Calculated properties

r2SCAN+U+rVV10 gives CoI4Li2 (space group I-42m) a VB1–VB2 splitting in the spin channel of the VBM of 0.04 eV. DFT-r2SCAN gives LiNPaS (space group R-3m) a Bader partial charge averaged over Li sites of 0.87 e, a Bader partial charge averaged over Pa sites of 2.31 e, a Bader partial charge averaged over N sites of -1.66 e and a Bader partial charge averaged over S sites of -1.52 e.